DFT results

Compound & Symmetry & System & Functional & Remark & Result \\
\hline
TaS2 & R-3m & Bi substituting for S (site 1 of 2), 1 in 16 & rev-vdW-DF2 & - & density of states within about 0.4 eV of the Fermi energy 0.485 states/eV per atom \\
PPt3Se4Y8 & R-3m & neutral antisite P on the Pt sublattice (P_Pt), 32-atom cell, chemical potentials of the pure elements & DFT (r2SCAN) & doubtful: it includes the strain energy of another functional's geometry & ΔEf -1.57 eV \\
WMo8Pt3 & P2/m & neutral Pt-on-Mo antisite (site 4 of 5), 24-atom cell & DFT (r2SCAN) & - & density of states within about 0.4 eV of the Fermi energy 0.759 states/eV per atom \\
S7TeVW3 & P3m1 & neutral missing W atom (Va_W) (site 3 of 3), 36-atom supercell & HSE06+D3(BJ) & - & density of states within about 0.4 eV of the Fermi energy 0.095 states/eV per atom; electron spin polarization in an energy window around EF -19.77 %; cell spin magnetic moment 3.014 μ_B; largest atomic spin magnetic moment 1.035 μ_B \\
Pd2SnTi & I4/mmm & (100)-oriented surface, slab thickness = 4.3 Å & r2SCAN+D3(BJ)-ATM & - & surface energy γ 1.63 J/m² \\
Cl6CsRbSr2 & Cmmm & - & DFT (r2SCAN) & doubtful: the cell and its end members may not have kept one structure & ΔE_mix vs. P4/mbm CsSrCl3 and P4/mbm RbSrCl3 1.798 meV/atom \\
FeCuSb2Te2 & Pmc21 & - & DFT (r2SCAN) & not the ground state & Poisson's ratio νH in the Hill approximation 0.316; longitudinal wave speed cL in a polycrystal 3.611 km/s; shear sound speed (polycrystalline) 1.873 km/s; Debye temperature derived from elastic moduli 203.1 K \\
N2ScY & I41/amd & (110)-oriented surface, slab thickness = 6.6 Å & AM05 & - & E_vac − E_VBM 2.76 eV \\
RuTiV & I4mm & Hf-for-Ti substitution (Hf_Ti), 1/9 substitution & r2SCAN+SOC & - & density of states within about 0.4 eV of the Fermi energy 0.500 states/eV per atom \\
Mn2Ni4Zn3 & C2/m & (100)-oriented surface, slab thickness = 11.2 Å & DFT (r2SCAN) & - & magnetic moment per atom 1.00 μ_B/atom \\
B2 AlY & - & Sr-for-Y substitution (Sr_Y), 1/16 substitution & SCAN & doubtful: it includes the strain energy of another functional's geometry & substitution energy 1.08 eV \\
Se8Ti3Zr & - & atomically thin sheet & HISS & - & E_vac − E_VBM 5.95 eV \\